Relaxed structures from a DFT study of S on Zn's site in ZnS (F-43m)

They can include metastable forms and reference structures, such as a clean host or a free molecule. Learned potentials proposed many of the starting structures, and made any amorphous part.

A periodic cell (S109Zn107, charge -1, net moment 1 μB), relaxed in HSE06:
216
Lattice="0 16.1704 0 -16.1704 0 0 0 0 16.1704" pbc="T T T"
Zn -10.789 -0.002 0.001
Zn -5.366 0.004 0.002
Zn -8.082 2.692 0.003
Zn -2.721 2.736 0.025
Zn -10.779 5.391 0.004
Zn -5.406 5.408 0.007
Zn -0.006 5.372 0.006
Zn -13.476 8.08 0.003
Zn -8.082 8.082 0.005
Zn -2.692 8.085 0.003
Zn -10.748 10.749 0.006
Zn -5.392 10.779 0.002
Zn -8.079 13.478 0.002
Zn -2.663 13.516 0.035
Zn -13.538 2.666 0.081
Zn -13.356 13.388 0.074
S -9.435 1.348 1.348
S -12.115 4.056 1.346
S -14.822 6.737 1.349
S -9.432 6.744 1.35
S -12.129 9.434 1.35
S -6.743 9.433 1.348
S -1.343 9.438 1.347
S -9.432 12.131 1.349
S -4.051 12.117 1.339
S -6.733 14.826 1.347
S -14.847 1.366 1.376
S -4.059 1.364 1.368
S -6.747 4.051 1.354
S -1.352 4.06 1.376
S -4.048 6.747 1.354
S -14.829 12.139 1.356
S -12.127 14.842 1.374
S -1.414 14.81 1.43
Zn -8.081 0.003 2.692
Zn -2.694 0.012 2.713
Zn -13.532 0.08 2.679
Zn -16.126 2.681 2.685
Zn -10.792 2.697 2.697
Zn -5.398 2.701 2.703
Zn -13.475 5.379 2.697
Zn -8.092 5.394 2.7
Zn -2.696 5.396 2.702
Zn -10.783 8.085 2.697
Zn -5.392 8.092 2.698
Zn 0 8.083 2.693
Zn -13.484 10.786 2.697
Zn -8.083 10.785 2.695
Zn -2.694 10.795 2.692
Zn -10.78 13.487 2.702
Zn -5.373 13.479 2.691
Zn -0.034 13.522 2.695
S -9.434 4.046 4.045
S -12.125 6.739 4.043
S -6.74 6.742 4.044
S -14.822 9.431 4.045
S -9.431 9.434 4.04
S -4.043 9.437 4.041
S -12.127 12.129 4.044
S -6.735 12.129 4.038
S -14.814 14.829 4.049
S -9.425 14.825 4.047
S -12.111 1.349 4.061
S -6.747 1.353 4.052
S -1.352 1.372 4.059
S -14.821 4.068 4.068
S -4.05 4.052 4.052
S -1.35 6.748 4.051
S -1.343 12.117 4.056
S -4.065 14.829 4.065
Zn -10.777 0.003 5.393
Zn -5.397 0.005 5.399
Zn -0.004 0.006 5.374
Zn -13.475 2.698 5.381
Zn -8.092 2.699 5.394
Zn -2.695 2.7 5.394
Zn -10.783 5.389 5.39
Zn -5.395 5.394 5.393
Zn -0.003 5.395 5.395
Zn -13.474 8.081 5.386
Zn -8.087 8.087 5.389
Zn -2.701 8.09 5.389
Zn -10.78 10.781 5.384
Zn -5.39 10.782 5.384
Zn -0.001 10.778 5.393
Zn -13.481 13.486 5.384
Zn -8.08 13.474 5.385
Zn -2.694 13.48 5.379
S -14.821 1.35 6.738
S -9.433 1.351 6.745
S -4.047 1.353 6.745
S -12.125 4.044 6.741
S -6.741 4.045 6.741
S -1.35 4.05 6.747
S -14.816 6.735 6.738
S -9.431 6.737 6.737
S -4.046 6.741 6.739
S -12.121 9.427 6.731
S -6.737 9.432 6.734
S -1.35 9.429 6.738
S -14.818 12.125 6.738
S -9.427 12.123 6.73
S -4.045 12.127 6.732
S -12.122 14.821 6.741
S -6.742 14.82 6.739
S -1.348 14.825 6.737
Zn -13.475 0.002 8.08
Zn -8.079 0.004 8.076
Zn -2.692 0.003 8.084
Zn -10.785 2.697 8.087
Zn -5.392 2.698 8.089
Zn 0 2.693 8.084
Zn -13.475 5.384 8.085
Zn -8.088 5.389 8.087
Zn -2.701 5.39 8.088
Zn -10.78 8.08 8.083
Zn -5.393 8.085 8.084
Zn -0.006 8.07 8.068
Zn -13.472 10.774 8.074
Zn -8.082 10.778 8.081
Zn -2.703 10.778 8.075
Zn -10.773 13.472 8.075
Zn -5.39 13.473 8.077
Zn -0.003 13.475 8.079
S -12.13 1.35 9.436
S -1.344 1.348 9.437
S -6.747 1.351 9.428
S -14.821 4.041 9.435
S -9.433 4.041 9.435
S -4.045 4.043 9.434
S -12.122 6.73 9.43
S -6.738 6.735 9.432
S -1.351 6.741 9.426
S -14.811 9.4 9.401
S -9.427 9.426 9.426
S -4.045 9.431 9.429
S -12.113 12.114 9.415
S -6.733 12.122 9.427
S -1.354 12.119 9.419
S -14.819 14.82 9.429
S -9.413 14.813 9.415
S -4.051 14.823 9.422
Zn -10.745 0.006 10.746
Zn -0.014 10.724 10.723
Zn -5.398 0.001 10.772
Zn -13.488 2.689 10.794
Zn -8.085 2.696 10.785
Zn -2.696 2.694 10.792
Zn -10.783 5.382 10.784
Zn -5.391 5.386 10.782
Zn -0.002 5.397 10.775
Zn -13.472 8.074 10.776
Zn -8.083 8.08 10.779
Zn -2.703 8.077 10.778
Zn -10.774 10.772 10.773
Zn -5.386 10.78 10.78
Zn -13.472 13.457 10.757
Zn -8.074 13.472 10.777
Zn -2.702 13.476 10.765
Zn -16.165 16.165 10.785
S -14.812 12.042 12.039
S -14.831 1.344 12.149
S -9.433 1.349 12.131
S -4.062 1.343 12.106
S -12.13 4.04 12.132
S -6.738 4.041 12.128
S -1.346 4.061 12.111
S -14.819 6.737 12.127
S -9.43 6.731 12.123
S -4.046 6.735 12.125
S -12.115 9.418 12.116
S -6.733 9.428 12.122
S -1.353 9.422 12.12
S -9.418 12.115 12.115
S -4.041 12.126 12.125
S -12.071 14.797 12.067
S -6.738 14.819 12.127
S -1.361 14.82 12.105
Zn -13.357 0.048 13.393
Zn -0.065 13.358 13.356
Zn -8.079 0.002 13.478
Zn -2.679 0.032 13.499
Zn -10.785 2.695 13.489
Zn -5.377 2.693 13.477
Zn -0.038 2.698 13.516
Zn -13.484 5.381 13.489
Zn -8.083 5.385 13.475
Zn -2.696 5.381 13.478
Zn -10.776 8.076 13.473
Zn -5.389 8.08 13.474
Zn -0.003 8.079 13.475
Zn -13.474 10.761 13.458
Zn -8.074 10.777 13.473
Zn -2.699 10.771 13.478
Zn -10.756 13.466 13.467
Zn -5.377 13.483 13.483
S -14.51 14.492 14.515
S -6.733 1.348 14.825
S -12.133 1.363 14.842
S -1.47 1.47 14.785
S -14.818 4.042 14.831
S -9.428 4.044 14.825
S -4.078 4.079 14.826
S -12.124 6.739 14.821
S -6.748 6.745 14.819
S -1.348 6.736 14.825
S -14.819 9.429 14.819
S -9.416 9.418 14.813
S -4.048 9.426 14.822
S -12.077 12.074 14.802
S -6.737 12.127 14.82
S -1.356 12.113 14.823
S -9.432 14.822 14.823
S -4.035 14.822 14.821
S -16.106 15.511 15.359
Zn -16.163 10.786 16.165

A periodic cell (S109Zn107), relaxed in HSE06:
216
Lattice="0 16.1704 0 -16.1704 0 0 0 0 16.1704" pbc="T T T"
Zn -5.386 0.009 0
Zn -10.808 5.364 0.01
Zn -0.009 5.386 0.001
Zn -13.479 8.086 -0.001
Zn -8.082 8.082 0.009
Zn -16.16 10.786 0.004
Zn -10.757 10.757 0.003
Zn -5.363 10.809 0.009
Zn -8.086 13.479 -0.001
Zn -10.787 16.16 0.004
S -15.764 15.773 0.576
S -9.436 1.342 1.345
S -4.051 1.387 1.331
S -12.178 3.987 1.345
S -6.749 4.051 1.345
S -1.388 4.052 1.332
S -14.829 6.735 1.345
S -9.447 6.726 1.342
S -4.052 6.749 1.345
S -12.125 9.426 1.349
S -6.725 9.448 1.342
S -1.342 9.436 1.345
S -14.809 12.132 1.35
S -9.426 12.125 1.349
S -3.985 12.18 1.343
S -12.133 14.81 1.35
S -6.735 14.829 1.345
S -1.304 14.851 1.545
S -14.847 1.314 1.555
Zn -8.085 0 2.695
Zn -10.778 2.686 2.694
Zn -5.401 2.713 2.692
Zn -13.486 5.386 2.688
Zn -8.092 5.394 2.694
Zn -2.714 5.402 2.692
Zn -10.781 8.079 2.694
Zn -5.394 8.093 2.694
Zn 0 8.085 2.695
Zn -13.467 10.775 2.695
Zn -8.078 10.782 2.694
Zn -2.686 10.778 2.693
Zn -10.776 13.467 2.694
Zn -5.384 13.487 2.687
Zn -2.772 0.122 2.761
Zn -0.122 2.777 2.765
Zn -16.102 13.392 2.808
Zn -13.391 16.103 2.81
S -6.737 1.351 4.039
S -14.828 4.04 4.05
S -9.437 4.042 4.036
S -4.052 4.052 4.049
S -12.13 6.725 4.033
S -6.743 6.743 4.037
S -1.352 6.738 4.04
S -14.818 9.428 4.042
S -9.428 9.429 4.035
S -4.041 9.438 4.035
S -12.122 12.122 4.049
S -6.724 12.132 4.032
S -9.428 14.818 4.042
S -4.037 14.83 4.047
S -12.092 1.352 4.089
S -1.367 1.368 4.111
S -1.351 12.093 4.087
S -14.803 14.803 4.115
Zn -5.397 0.007 5.395
Zn -13.477 2.693 5.407
Zn -8.085 2.699 5.386
Zn -2.728 2.728 5.438
Zn -10.78 5.389 5.388
Zn -5.401 5.401 5.393
Zn -0.007 5.399 5.397
Zn -13.469 8.078 5.384
Zn -8.086 8.086 5.39
Zn -2.7 8.086 5.386
Zn -16.157 10.75 5.42
Zn -10.771 10.771 5.39
Zn -5.389 10.78 5.387
Zn -13.446 13.446 5.441
Zn -8.078 13.469 5.384
Zn -2.692 13.478 5.406
Zn -16.167 16.167 5.431
Zn -10.75 16.157 5.421
S -9.418 1.354 6.746
S -12.126 4.046 6.737
S -6.745 4.049 6.736
S -14.818 6.735 6.731
S -9.433 6.737 6.733
S -4.049 6.746 6.735
S -12.12 9.422 6.732
S -6.736 9.434 6.733
S -1.354 9.419 6.746
S -9.422 12.12 6.732
S -4.046 12.127 6.736
S -6.735 14.818 6.73
S -14.82 1.352 6.756
S -4.06 1.35 6.754
S -1.35 4.06 6.754
S -14.818 12.108 6.761
S -12.108 14.818 6.761
S -1.352 14.82 6.756
Zn -8.072 0 8.081
Zn -2.703 0.005 8.1
Zn -10.778 2.699 8.085
Zn -5.407 2.705 8.096
Zn -0.005 2.703 8.1
Zn -13.472 5.393 8.086
Zn -8.09 5.393 8.089
Zn -2.706 5.406 8.096
Zn -10.776 8.08 8.089
Zn -5.394 8.09 8.089
Zn 0 8.072 8.081
Zn -13.461 10.759 8.096
Zn -8.08 10.776 8.088
Zn -2.7 10.778 8.084
Zn -16.168 13.467 8.1
Zn -10.759 13.461 8.096
Zn -5.393 13.472 8.085
Zn -13.467 16.167 8.1
S -12.12 1.354 9.432
S -6.751 1.353 9.434
S -1.354 1.354 9.435
S -9.437 4.046 9.435
S -14.82 4.054 9.43
S -4.056 4.056 9.429
S -12.124 6.733 9.434
S -6.743 6.743 9.432
S -1.353 6.75 9.434
S -14.815 9.405 9.423
S -9.427 9.427 9.432
S -4.047 9.437 9.434
S -12.11 12.111 9.429
S -6.733 12.124 9.434
S -1.354 12.119 9.431
S -14.819 14.819 9.435
S -9.405 14.816 9.424
S -4.055 14.82 9.429
Zn -10.751 0.002 10.755
Zn -5.403 0.001 10.774
Zn -0.001 0 10.784
Zn -13.481 2.698 10.777
Zn -8.094 2.7 10.787
Zn -2.707 2.707 10.779
Zn -10.784 5.386 10.789
Zn -5.399 5.398 10.786
Zn -0.001 5.402 10.774
Zn -13.47 8.073 10.789
Zn -8.085 8.085 10.788
Zn -2.701 8.093 10.787
Zn -10.77 10.77 10.789
Zn -5.387 10.783 10.788
Zn -0.002 10.75 10.754
Zn -13.463 13.463 10.772
Zn -8.074 13.47 10.789
Zn -2.699 13.48 10.776
S -9.437 1.35 12.135
S -14.831 1.365 12.112
S -4.071 1.359 12.098
S -12.134 4.04 12.135
S -6.751 4.052 12.128
S -1.358 4.071 12.098
S -14.823 6.734 12.137
S -9.435 6.735 12.131
S -4.052 6.751 12.128
S -12.119 9.418 12.129
S -6.735 9.435 12.131
S -1.35 9.436 12.134
S -14.812 12.08 12.076
S -9.418 12.119 12.129
S -4.04 12.133 12.134
S -12.082 14.812 12.078
S -6.735 14.823 12.137
S -1.366 14.83 12.111
Zn -16.165 13.456 13.39
Zn -13.461 16.162 13.395
Zn -8.086 0.001 13.479
Zn -2.668 0.08 13.468
Zn -10.797 2.686 13.485
Zn -5.391 2.703 13.464
Zn -0.08 2.666 13.469
Zn -13.491 5.373 13.488
Zn -8.095 5.389 13.484
Zn -2.703 5.391 13.464
Zn -10.781 8.074 13.486
Zn -5.39 8.094 13.484
Zn -0.001 8.086 13.479
Zn -13.468 10.778 13.467
Zn -8.074 10.781 13.485
Zn -2.688 10.795 13.484
Zn -10.779 13.468 13.467
Zn -5.374 13.49 13.487
S -14.673 14.666 14.619
S -12.154 1.321 14.823
S -6.737 1.352 14.821
S -1.375 1.374 14.792
S -14.859 4.021 14.818
S -9.446 4.035 14.83
S -4.076 4.076 14.809
S -12.137 6.725 14.831
S -6.746 6.746 14.823
S -1.352 6.737 14.821
S -14.821 9.437 14.823
S -9.418 9.418 14.823
S -4.036 9.445 14.83
S -12.083 12.083 14.814
S -6.725 12.137 14.831
S -1.322 12.151 14.821
S -9.438 14.822 14.823
S -4.022 14.859 14.816
Zn -13.525 2.663 16.123
Zn -2.687 2.687 16.072
Zn -13.451 13.449 16.125
Zn -2.662 13.524 16.117
Zn -8.086 2.692 16.168
Zn -5.402 5.402 16.168
Zn -2.693 8.085 16.168

A periodic cell (S109Zn107, charge +1, net moment 1 μB), relaxed in HSE06:
216
Lattice="0 16.1704 0 -16.1704 0 0 0 0 16.1704" pbc="T T T"
Zn -8.085 2.692 0
Zn -13.461 2.757 0.021
Zn -10.757 5.408 -0.001
Zn -5.413 5.408 0.001
Zn 0 5.397 0
Zn -13.464 8.066 0.004
Zn -8.085 8.093 0
Zn 0 10.716 0
Zn -10.764 10.763 0.01
Zn -8.085 13.47 0
Zn -10.769 16.164 0.011
Zn -13.373 13.356 0.135
S -1.249 14.631 1.248
S -4.031 1.351 1.313
S -6.736 4.036 1.347
S -12.107 9.409 1.349
S -4.043 12.115 1.346
S -6.738 14.824 1.342
S -9.434 1.348 1.352
S -12.093 4.079 1.361
S -1.352 4.06 1.352
S -14.817 6.734 1.353
S -9.412 6.741 1.353
S -4.053 6.737 1.352
S -6.739 9.436 1.352
S -1.352 9.408 1.353
S -14.8 12.036 1.37
S -9.433 12.129 1.35
S -12.123 14.831 1.375
S -14.706 1.482 1.466
Zn -8.086 0.001 2.696
Zn -13.441 0.05 2.73
Zn -2.721 0.104 2.721
Zn -10.771 2.707 2.705
Zn -5.388 2.694 2.69
Zn -16.15 2.758 2.711
Zn -13.461 5.401 2.709
Zn -8.075 5.386 2.702
Zn -2.7 5.399 2.7
Zn -16.166 8.066 2.706
Zn -10.758 8.072 2.708
Zn -5.393 8.086 2.7
Zn -13.432 10.711 2.739
Zn -8.083 10.782 2.701
Zn -2.691 10.757 2.691
Zn -10.764 13.469 2.717
Zn -5.399 13.477 2.682
Zn -16.035 13.359 2.795
S -6.725 1.339 4.036
S -1.313 1.351 4.031
S -4.038 4.034 4.039
S -6.732 6.737 4.046
S -9.423 9.436 4.049
S -4.043 9.436 4.043
S -6.728 12.135 4.039
S -1.346 12.116 4.043
S -14.795 14.831 4.047
S -9.424 14.823 4.049
S -3.992 14.817 3.992
S -12.088 1.363 4.082
S -9.418 4.043 4.052
S -14.809 4.08 4.078
S -12.112 6.741 4.058
S -1.352 6.737 4.053
S -14.822 9.409 4.063
S -12.12 12.119 4.05
Zn -10.759 -0.002 5.411
Zn -13.465 2.707 5.4
Zn -8.075 2.688 5.392
Zn -2.69 2.695 5.388
Zn -10.769 5.385 5.401
Zn -5.388 5.384 5.388
Zn -0.001 5.408 5.414
Zn -13.462 8.072 5.413
Zn -8.08 8.081 5.395
Zn -2.699 8.086 5.393
Zn -16.161 10.764 5.406
Zn -10.767 10.775 5.403
Zn -5.39 10.781 5.39
Zn -13.454 13.469 5.406
Zn -8.079 13.473 5.393
Zn -2.682 13.477 5.399
Zn -16.159 16.164 5.402
Zn -5.372 16.162 5.372
S -14.819 1.348 6.736
S -9.421 1.348 6.749
S -4.035 1.339 6.725
S -6.735 4.04 6.735
S -1.347 4.036 6.736
S -9.427 6.739 6.743
S -4.046 6.737 6.732
S -12.121 9.436 6.747
S -6.736 9.438 6.736
S -1.352 9.436 6.739
S -14.82 12.129 6.737
S -9.428 12.133 6.742
S -4.039 12.135 6.728
S -12.121 14.823 6.746
S -6.725 14.825 6.725
S -1.342 14.824 6.738
S -12.119 4.043 6.753
S -14.817 6.741 6.758
Zn -13.474 0.001 8.084
Zn -2.696 0.001 8.086
Zn -10.778 2.688 8.095
Zn -5.392 2.688 8.075
Zn 0 2.692 8.085
Zn -13.469 5.386 8.096
Zn -8.085 5.383 8.085
Zn -2.701 5.386 8.075
Zn -10.775 8.081 8.091
Zn -5.395 8.081 8.08
Zn 0 8.093 8.085
Zn -13.47 10.782 8.088
Zn -8.085 10.778 8.085
Zn -2.701 10.782 8.083
Zn -10.777 13.473 8.092
Zn -5.393 13.473 8.079
Zn 0 13.47 8.085
Zn -8.085 16.161 8.085
S -12.135 1.339 9.445
S -6.749 1.348 9.421
S -1.351 1.348 9.434
S -14.823 4.035 9.435
S -9.435 4.04 9.436
S -4.052 4.043 9.418
S -12.124 6.737 9.438
S -6.743 6.739 9.427
S -1.353 6.741 9.412
S -14.818 9.435 9.43
S -9.434 9.438 9.434
S -4.049 9.436 9.423
S -12.131 12.135 9.442
S -6.742 12.133 9.428
S -1.35 12.129 9.433
S -14.828 14.824 9.432
S -9.445 14.825 9.445
S -4.049 14.823 9.424
Zn -5.411 -0.002 10.759
Zn -13.48 2.694 10.784
Zn -8.095 2.688 10.779
Zn -2.705 2.707 10.771
Zn -10.782 5.384 10.782
Zn -5.401 5.385 10.769
Zn 0.001 5.408 10.757
Zn -13.471 8.085 10.777
Zn -8.091 8.081 10.776
Zn -2.708 8.072 10.758
Zn -10.78 10.781 10.78
Zn -5.403 10.775 10.767
Zn -0.009 10.763 10.764
Zn -13.488 13.476 10.772
Zn -8.092 13.473 10.777
Zn -2.717 13.469 10.764
Zn -10.799 16.162 10.799
Zn -0.011 16.164 10.769
S -14.857 1.35 12.141
S -9.445 1.339 12.135
S -4.082 1.363 12.088
S -12.132 4.033 12.132
S -6.752 4.043 12.119
S -1.361 4.079 12.093
S -14.818 6.737 12.117
S -9.438 6.737 12.125
S -4.058 6.741 12.112
S -12.127 9.436 12.127
S -6.747 9.436 12.121
S -1.348 9.409 12.107
S -14.823 12.114 12.125
S -9.442 12.135 12.131
S -4.05 12.119 12.12
S -6.746 14.823 12.121
S -1.375 14.831 12.123
S -12.177 14.816 12.177
Zn -2.73 0.05 13.441
Zn -2.739 10.711 13.432
Zn -0.136 13.356 13.373
Zn -8.084 0.001 13.474
Zn -13.452 0.099 13.452
Zn -10.784 2.694 13.481
Zn -5.4 2.707 13.466
Zn -0.021 2.756 13.461
Zn -13.471 5.398 13.471
Zn -8.096 5.386 13.469
Zn -2.709 5.401 13.461
Zn -10.777 8.085 13.471
Zn -5.412 8.072 13.462
Zn -0.004 8.066 13.464
Zn -13.479 10.756 13.479
Zn -8.087 10.782 13.47
Zn -10.771 13.476 13.488
Zn -5.406 13.469 13.454
S -1.466 1.482 14.707
S -6.736 1.348 14.819
S -9.435 4.035 14.823
S -14.819 4.059 14.819
S -4.078 4.079 14.809
S -12.117 6.737 14.818
S -6.758 6.741 14.817
S -1.353 6.734 14.818
S -14.818 9.408 14.818
S -9.43 9.435 14.818
S -4.063 9.409 14.822
S -1.37 12.036 14.8
S -12.125 12.114 14.823
S -6.737 12.129 14.82
S -9.432 14.824 14.828
S -4.047 14.831 14.795
S -12.141 1.35 14.858
S -14.917 14.625 14.917
Zn -2.796 13.358 16.034
Zn -2.711 2.758 16.15
Zn -2.706 8.066 16.166
Zn -5.406 10.763 16.161
S -16.166 15.747 16.168
Zn -5.402 16.164 16.159

A periodic cell (S109Zn107, charge +2), relaxed in HSE06:
216
Lattice="0 16.1704 0 -16.1704 0 0 0 0 16.1704" pbc="T T T"
Zn -10.717 0.001 0.002
Zn -5.404 0.001 0.01
Zn -10.755 5.417 -0.001
Zn -5.415 5.418 0.006
Zn -0.001 5.473 0.003
Zn -8.082 8.07 0.002
Zn -2.703 8.112 0.002
Zn -10.732 10.731 0.004
Zn -5.417 10.755 0.003
Zn -8.071 13.47 -0.001
Zn -2.823 2.785 0.063
Zn -2.734 13.438 0.083
S -9.409 1.347 1.345
S -1.373 4.096 1.326
S -14.823 6.769 1.348
S -4.058 6.762 1.341
S -1.35 9.447 1.35
S -9.414 12.113 1.34
S -14.836 12.16 1.343
S -12.103 14.797 1.301
S -4.076 1.369 1.369
S -12.141 4.035 1.355
S -6.746 4.058 1.351
S -9.44 6.74 1.359
S -12.129 9.443 1.353
S -6.755 9.415 1.354
S -4.093 12.076 1.376
S -6.735 14.818 1.354
S -1.586 14.723 1.613
Zn -10.749 2.677 2.678
Zn -5.425 2.721 2.719
Zn -13.493 5.427 2.68
Zn -8.095 5.395 2.705
Zn -2.748 5.454 2.718
Zn -10.789 8.092 2.701
Zn -5.411 8.089 2.711
Zn -0.012 8.114 2.706
Zn -13.484 10.792 2.692
Zn -8.082 10.766 2.709
Zn -2.719 10.761 2.717
Zn -10.734 13.434 2.698
Zn -0.08 13.41 2.746
Zn -5.407 13.457 2.716
Zn -8.067 16.162 2.708
Zn -2.839 0.025 2.802
Zn -0.346 2.981 2.992
Zn -13.185 15.814 2.994
S -12.131 1.35 4.037
S -14.812 4.034 4.035
S -9.45 4.035 4.035
S -12.136 6.727 4.034
S -6.75 6.731 4.049
S -1.344 6.743 4.046
S -14.819 9.442 4.042
S -9.442 9.428 4.045
S -12.132 12.139 4.038
S -9.435 14.825 4.042
S -1.391 1.332 4.098
S -6.75 1.356 4.056
S -4.045 4.052 4.05
S -4.058 9.415 4.061
S -6.753 12.116 4.059
S -1.376 12.068 4.105
S -14.87 14.792 4.068
S -4.127 14.809 4.123
Zn -5.445 0.008 5.443
Zn -0.002 0.003 5.445
Zn -13.49 2.675 5.423
Zn -8.093 2.706 5.395
Zn -10.783 5.391 5.387
Zn -5.404 5.399 5.404
Zn -0.003 5.416 5.415
Zn -13.469 8.093 5.38
Zn -8.091 8.086 5.396
Zn -2.707 8.082 5.406
Zn -0.002 10.747 5.424
Zn -10.78 10.779 5.389
Zn -5.398 10.775 5.405
Zn -13.479 13.437 5.431
Zn -8.087 13.468 5.402
Zn -2.719 13.462 5.406
Zn -10.746 16.167 5.423
Zn -2.748 2.714 5.453
S -9.424 1.354 6.749
S -12.132 4.033 6.722
S -6.744 4.042 6.74
S -1.347 4.052 6.743
S -14.811 6.74 6.728
S -9.438 6.729 6.73
S -4.05 6.733 6.745
S -12.123 9.428 6.727
S -6.744 9.426 6.743
S -9.435 12.121 6.735
S -12.128 14.824 6.733
S -1.357 14.816 6.743
S -14.826 1.346 6.76
S -4.064 1.345 6.766
S -1.358 9.416 6.753
S -14.829 12.113 6.755
S -4.056 12.121 6.756
S -6.761 14.813 6.769
Zn -8.075 0.007 8.106
Zn -10.775 2.705 8.081
Zn -5.405 2.706 8.101
Zn -0.008 2.709 8.097
Zn -13.464 5.395 8.072
Zn -8.086 5.397 8.084
Zn -2.706 5.399 8.095
Zn -10.772 8.086 8.076
Zn -5.395 8.089 8.092
Zn 0 8.076 8.075
Zn -13.461 10.768 8.083
Zn -8.08 10.78 8.088
Zn -2.704 10.776 8.09
Zn -10.767 13.47 8.08
Zn -5.391 13.475 8.102
Zn -0.006 13.469 8.091
Zn -13.462 16.163 8.097
Zn -2.701 16.165 8.093
S -1.347 1.349 9.433
S -12.118 1.353 9.426
S -9.428 4.04 9.428
S -4.047 4.043 9.438
S -14.821 4.061 9.421
S -12.117 6.73 9.418
S -6.738 6.734 9.432
S -1.36 6.757 9.423
S -14.814 9.413 9.407
S -9.425 9.425 9.425
S -4.048 9.436 9.437
S -12.109 12.117 9.417
S -6.732 12.124 9.438
S -1.347 12.123 9.433
S -14.816 14.817 9.431
S -9.415 14.813 9.423
S -4.033 14.825 9.449
S -6.719 1.344 9.455
Zn -10.74 0.006 10.739
Zn -13.451 2.728 10.741
Zn -16.164 5.434 10.739
Zn -0.003 10.74 10.74
Zn -16.162 0 10.754
Zn -5.367 0.003 10.804
Zn -8.07 2.705 10.771
Zn -2.7 2.695 10.765
Zn -10.763 5.399 10.765
Zn -5.392 5.399 10.78
Zn -13.456 8.09 10.751
Zn -8.076 8.089 10.775
Zn -2.701 8.102 10.783
Zn -10.761 10.775 10.769
Zn -5.383 10.786 10.787
Zn -13.455 13.458 10.75
Zn -8.065 13.476 10.78
Zn -2.69 13.465 10.78
S -9.41 1.342 12.112
S -14.816 1.379 12.093
S -6.727 4.039 12.128
S -12.12 4.053 12.125
S -1.374 4.105 12.076
S -9.419 6.729 12.12
S -14.829 6.77 12.104
S -4.051 6.753 12.122
S -12.102 9.409 12.107
S -6.733 9.436 12.123
S -1.353 9.448 12.131
S -14.782 12.058 12.063
S -9.413 12.122 12.114
S -4.032 12.138 12.138
S -12.074 14.81 12.07
S -6.719 14.825 12.138
S -1.3 14.81 12.133
S -3.989 1.344 12.177
Zn -13.359 0.088 13.324
Zn -16.123 2.825 13.32
Zn -10.715 2.722 13.425
Zn -13.448 5.469 13.414
Zn -13.45 10.737 13.449
Zn -16.141 13.365 13.381
Zn -5.397 2.692 13.475
Zn -8.07 5.396 13.467
Zn -2.708 5.429 13.468
Zn -10.756 8.079 13.463
Zn -5.389 8.102 13.472
Zn -0.002 8.11 13.466
Zn -8.075 10.778 13.468
Zn -2.684 10.803 13.493
Zn -10.751 13.463 13.453
Zn -5.384 13.47 13.488
Zn -2.714 16.047 13.456
Zn -8.071 16.167 13.471
S -14.514 14.642 14.544
S -12.076 1.341 14.794
S -6.734 1.348 14.825
S -1.376 1.558 14.762
S -14.847 4.118 14.778
S -9.426 4.052 14.826
S -4.069 4.08 14.808
S -12.12 6.746 14.826
S -6.737 6.746 14.814
S -1.355 6.761 14.816
S -14.821 9.443 14.82
S -9.406 9.41 14.811
S -4.041 9.447 14.82
S -12.05 12.049 14.783
S -6.735 12.125 14.823
S -1.334 12.17 14.844
S -9.424 14.817 14.815
S -4.031 14.811 14.867
Zn -13.199 2.998 15.82
S -16.04 0.998 16.108
Zn -13.366 13.335 16.149
S -15.961 15.181 16.116
Zn -8.068 2.708 16.164
Zn -13.464 8.111 16.162
Zn -0.002 10.784 16.168
